First-principles data

| Formula | Symmetry | Method | Result |
|---|---|---|---|
| Sr4As2O | I4/mmm | r2SCAN+rVV10 | rigidity modulus 36.7 GPa; E 89.5 GPa; negative ratio of transverse to axial strain 0.22; D_calc 4.52 g/cc; bulk modulus (K) 52.9 GPa; elastic anisotropy (universal index) 0.14 |
| Sn3Bi2 | Immm | r2SCAN+rVV10 | spectral reflectance R(λ) at 450 nm 81 %; spectral reflectance R(λ) at 550 nm 80 %; spectral reflectance R(λ) at 633 nm 79 %; spectral reflectance R(λ) at 650 nm 80 % |
| NaIn(IO3)4 | P21/c | r2SCAN+rVV10 | electron effective mass m* 2.30 m_e |
| orthorhombic Mg2PdSr | Cmcm, No. 63 | r2SCAN | (ρλ)_max (worst transport axis) 26.9 ×10⁻¹⁶ Ω m² |
| tetragonal Ge2Na2Se6Zn | I4/mcm, No. 140 | r2SCAN+rVV10 shifted to the HSE06 gap | calculated offset of the absorption onset above the band gap 0.63 eV; direct absorption onset at α = 10 μm⁻¹ 3.09 eV; linear absorption coefficient (direct transitions, 589 nm) 0.00 per μm; limiting efficiency of a 0.5-micrometre-thick solar cell based on the direct absorption spectrum 6.0 % |
| tetragonal CdGa3Sr | I-4m2, No. 119 | r2SCAN | mean atoms-in-molecules (AIM) charge on Sr 1.37 e; mean atoms-in-molecules (AIM) charge on Cd -0.18 e; mean atoms-in-molecules (AIM) charge on Ga -0.40 e |
| rhombohedral Br6Cu2Zr | R-3, No. 148 | r2SCAN+rVV10 | mh* (ab plane) 1.6 m_e; hole effective mass along c 21 m_e |
| tetragonal Cu11Sr | I41/amd, No. 141 | r2SCAN | mean atomic volume 13.7 A^3/atom |
| monoclinic BiLaNa2O4 | P2/m, No. 10 | r2SCAN | splitting of the top two valence bands 1.18 eV |
| La2Pd6BSb | R-3m | r2SCAN | DOS(EF) 0.27 per eV per atom |
| orthorhombic Ni5Zn3 | Cmmm, No. 65 | r2SCAN | colour parameter L* 83; CIE a* -2; b* coordinate in CIELAB colour space 9; CIELAB chroma 9 |
| MnSnSe4 | C2/m | r2SCAN+rVV10 | calculated band gap with SOC 0.00 eV |
| cubic NbSi | P213, No. 198 | r2SCAN | spectral reflectance R(λ) at 450 nm 47 %; spectral reflectance R(λ) at 550 nm 50 %; spectral reflectance R(λ) at 633 nm 54 %; spectral reflectance R(λ) at 650 nm 54 % |
| monoclinic Li3Np2RbS6 | C2/m, No. 12 | r2SCAN+rVV10 | magnitude of the Np spin magnetic moment with spin-orbit coupling 2.67 μB |
| Zn3In2Se6 | R3 | r2SCAN+rVV10 | mean atomic volume 25.2 A^3/atom |
| rhombohedral F6FrU | R-3, No. 148 | r2SCAN+U shifted to the HSE06 gap | direct absorption onset at α = 1 μm⁻¹ 6.64 eV; calculated offset of the absorption onset above the band gap 2.30 eV; direct absorption onset at α = 10 μm⁻¹ 7.03 eV; linear absorption coefficient (direct transitions, 589 nm) 0.00 per μm; limiting efficiency of a 0.5-micrometre-thick solar cell based on the direct absorption spectrum 0.0 % |
| La2BiAs3 | Imm2 | HSE06 | calculated smallest direct band-gap energy Eg,dir 0.36 eV; calculated band gap with SOC 0.00 eV |
| trigonal C2Ga2HfNb3 | P3m1, No. 156 | r2SCAN | density of states at the Fermi energy including spin-orbit interaction 0.35 per eV per atom |
| FrLi3Te2 | C2/m | r2SCAN+rVV10 | electron effective mass for density of states calculations 0.51 m_e; conduction band effective density of states Nc at 300 K 9.1e+18 cm^-3; gap to the next-higher conduction band 0.51 eV; hole effective mass mp* 1.1 m_e; effective hole mass for density of states calculations 1.7 m_e; NV (300 K) 5.5e+19 cm^-3 |
| C5H8O3S | P-1 | r2SCAN+rVV10 | mean Bader basin volume V_Bader of C 8.4 Å^3; mean Bader basin volume V_Bader of H 6.0 Å^3; mean Bader basin volume V_Bader of O 18.2 Å^3; mean Bader basin volume V_Bader of S 6.7 Å^3 |
| chalcopyrite CdGeP2 | I-42d | r2SCAN | electron effective mass m* 0.11 m_e |
| Cs2K5O2Cl3 | I4/mmm | r2SCAN+rVV10 | calculated smallest direct band-gap energy Eg,dir 1.55 eV |
| LaMg2Pd4Al | R-3m | r2SCAN | colour parameter L* 82; CIE a* 4; b* coordinate in CIELAB colour space 8; CIELAB chroma 9 |
| cubic CaMg13 | Fm-3c, No. 226 | r2SCAN | DOS(EF) 0.28 per eV per atom |